First-principles data

According to PBEsol+DMFT, CaNi3SiGe3O12 in #148 has a largest long-lived d-shell local moment in the paramagnetic state of 1.881 Bohr magnetons and a maximum short-time (τ = 0) d-shell moment of 1.913 Bohr magnetons.

According to PBEsol+DMFT, Mn2Te in #63 (remark: not the ground state) has a largest long-lived d-shell local moment in the paramagnetic state of 3.086 Bohr magnetons and a maximum short-time (τ = 0) d-shell moment of 3.368 Bohr magnetons.

At the PBEsol+DMFT level, CaRhFeAsP in #44 (+1.5% [010]/[001] shear strain) shows a largest long-lived d-shell local moment in the paramagnetic state of 0.365 Bohr magnetons, a maximum short-time (τ = 0) d-shell moment of 1.775 Bohr magnetons and a QP mass enhancement of 1.292.

At the PBEsol+DMFT level, güggenite (MgCu2O3) (+2.25% [001]/[010] shear strain) shows a largest long-lived d-shell local moment in the paramagnetic state of 0.856 Bohr magnetons and a maximum short-time (τ = 0) d-shell moment of 0.937 Bohr magnetons.

At the PBEsol+DMFT level, Co3InSn2 in #99 shows a largest long-lived d-shell local moment in the paramagnetic state of 1.118 Bohr magnetons, a maximum short-time (τ = 0) d-shell moment of 1.674 Bohr magnetons and a QP mass enhancement of 3.360.

At the PBEsol+DMFT level, CoSn in #221 shows a largest long-lived d-shell local moment in the paramagnetic state of 0.369 Bohr magnetons, a maximum short-time (τ = 0) d-shell moment of 1.367 Bohr magnetons and a QP mass enhancement of 1.631.

According to PBEsol+DMFT, Ti4ZrC4 in #87 has a largest long-lived d-shell local moment in the paramagnetic state of 0.042 Bohr magnetons, a maximum short-time (τ = 0) d-shell moment of 1.508 Bohr magnetons and a QP mass enhancement of 1.068.

At the PBEsol+DMFT level, CrRu5 in #65 shows a largest long-lived d-shell local moment in the paramagnetic state of 0.588 Bohr magnetons, a maximum short-time (τ = 0) d-shell moment of 2.143 Bohr magnetons and a QP mass enhancement of 1.308.

According to PBEsol+DMFT, V2Nb2S5Se3 in #6 has a largest long-lived d-shell local moment in the paramagnetic state of 0.794 Bohr magnetons, a maximum short-time (τ = 0) d-shell moment of 1.950 Bohr magnetons and a QP mass enhancement of 1.533.

According to PBEsol+DMFT, TiMo3SSe7 in Pm has a largest long-lived d-shell local moment in the paramagnetic state of 0.253 Bohr magnetons, a maximum short-time (τ = 0) d-shell moment of 1.784 Bohr magnetons and a QP mass enhancement of 1.130.

According to PBEsol+DMFT, MoSi2-type Ti2Pd in #139 has a largest long-lived d-shell local moment in the paramagnetic state of 0.114 Bohr magnetons, a maximum short-time (τ = 0) d-shell moment of 1.664 Bohr magnetons and a QP mass enhancement of 1.176.

At the PBEsol+DMFT level, MnCo2Al in Fm-3m (+0.75% biaxial strain in the (001) plane) shows a largest long-lived d-shell local moment in the paramagnetic state of 3.188 Bohr magnetons and a maximum short-time (τ = 0) d-shell moment of 3.421 Bohr magnetons.

At the PBEsol+DMFT level, Fe4IrNiSi2 in #115 shows a largest long-lived d-shell local moment in the paramagnetic state of 2.407 Bohr magnetons and a maximum short-time (τ = 0) d-shell moment of 2.647 Bohr magnetons.

At the PBEsol+DMFT level, RhC6N6H3 in #162 shows a largest long-lived d-shell local moment in the paramagnetic state of 0.033 Bohr magnetons and a maximum short-time (τ = 0) d-shell moment of 1.214 Bohr magnetons.

According to PBEsol+DMFT, Nb3Au in #223 ((111) biaxial strain, ε = -3%) has a largest long-lived d-shell local moment in the paramagnetic state of 0.175 Bohr magnetons, a maximum short-time (τ = 0) d-shell moment of 1.752 Bohr magnetons and a QP mass enhancement of 1.149.

At the PBEsol+DMFT level, Fe7AlN2 in #123 shows a largest long-lived d-shell local moment in the paramagnetic state of 2.706 Bohr magnetons and a maximum short-time (τ = 0) d-shell moment of 2.879 Bohr magnetons.

At the PBEsol+DMFT level, Fe3Ni5 in P4/mmm (on the lattice of Pt3Ni5) shows a largest long-lived d-shell local moment in the paramagnetic state of 2.563 Bohr magnetons and a maximum short-time (τ = 0) d-shell moment of 2.782 Bohr magnetons.

At the PBEsol+DMFT level, K2NiCl4 in I4/mmm shows a largest long-lived d-shell local moment in the paramagnetic state of 1.880 Bohr magnetons and a maximum short-time (τ = 0) d-shell moment of 1.912 Bohr magnetons.

At the PBEsol+DMFT level, Fe7Cr6 in R-3m (+1% biaxial strain in the (0001) plane) shows a largest long-lived d-shell local moment in the paramagnetic state of 0.736 Bohr magnetons, a maximum short-time (τ = 0) d-shell moment of 2.282 Bohr magnetons and a QP mass enhancement of 1.637.

At the PBEsol+DMFT level, Zr3Pd2Ni2Bi2P2 in Pm shows a largest long-lived d-shell local moment in the paramagnetic state of 0.039 Bohr magnetons, a maximum short-time (τ = 0) d-shell moment of 0.977 Bohr magnetons and a QP mass enhancement of 1.073.

According to PBEsol+DMFT, Fe7Pd in I4/mmm has a largest long-lived d-shell local moment in the paramagnetic state of 2.256 Bohr magnetons and a maximum short-time (τ = 0) d-shell moment of 2.600 Bohr magnetons.

According to PBEsol+DMFT, HfCo2Sn in #123 has a largest long-lived d-shell local moment in the paramagnetic state of 0.368 Bohr magnetons, a maximum short-time (τ = 0) d-shell moment of 1.429 Bohr magnetons and a QP mass enhancement of 1.645.

According to PBEsol+DMFT, SrRuO3 in Pnma has a largest long-lived d-shell local moment in the paramagnetic state of 1.207 Bohr magnetons, a maximum short-time (τ = 0) d-shell moment of 1.855 Bohr magnetons and a QP mass enhancement of 2.560.

According to PBEsol+DMFT, VPd3 in #221 (uniaxial [001] strain of +4.5%) has a largest long-lived d-shell local moment in the paramagnetic state of 1.804 Bohr magnetons, a maximum short-time (τ = 0) d-shell moment of 2.474 Bohr magnetons and a QP mass enhancement of 2.736.

According to PBEsol+DMFT, MnWP2 in #194 has a largest long-lived d-shell local moment in the paramagnetic state of 1.484 Bohr magnetons, a maximum short-time (τ = 0) d-shell moment of 2.332 Bohr magnetons and a QP mass enhancement of 3.509.

At the PBEsol+DMFT level, Cr4TlGa in #129 shows a largest long-lived d-shell local moment in the paramagnetic state of 1.371 Bohr magnetons, a maximum short-time (τ = 0) d-shell moment of 2.567 Bohr magnetons and a QP mass enhancement of 2.059.

At the PBEsol+DMFT level, Co3Au3Sn2 in #6 (uniaxial [010] strain of -2%) shows a largest long-lived d-shell local moment in the paramagnetic state of 0.663 Bohr magnetons, a maximum short-time (τ = 0) d-shell moment of 1.522 Bohr magnetons and a QP mass enhancement of 2.120.

According to PBEsol+DMFT, MgSc2Ru in #123 has a largest long-lived d-shell local moment in the paramagnetic state of 0.054 Bohr magnetons, a maximum short-time (τ = 0) d-shell moment of 1.438 Bohr magnetons and a QP mass enhancement of 1.025.

According to PBEsol+DMFT, Zr6IrCo in #139 (fixed Ti6IrCo cell) has a largest long-lived d-shell local moment in the paramagnetic state of 0.492 Bohr magnetons, a maximum short-time (τ = 0) d-shell moment of 1.481 Bohr magnetons and a QP mass enhancement of 1.269.

According to PBEsol+DMFT, Sn3CuNi2 in #167 (fixed Sn3CuAg2 cell) has a largest long-lived d-shell local moment in the paramagnetic state of 0.122 Bohr magnetons, a maximum short-time (τ = 0) d-shell moment of 1.003 Bohr magnetons and a QP mass enhancement of 1.355.

According to PBEsol+DMFT, Na2CuSbS4 in #38 (+3% biaxial strain parallel to (001), zero out-of-plane strain) has a largest long-lived d-shell local moment in the paramagnetic state of 0.059 Bohr magnetons, a maximum short-time (τ = 0) d-shell moment of 0.396 Bohr magnetons and a QP mass enhancement of 1.016.

According to PBEsol+DMFT, Nb2AlN in P63/mmc has a largest long-lived d-shell local moment in the paramagnetic state of 0.000 Bohr magnetons, a maximum short-time (τ = 0) d-shell moment of 1.692 Bohr magnetons and a QP mass enhancement of 1.101.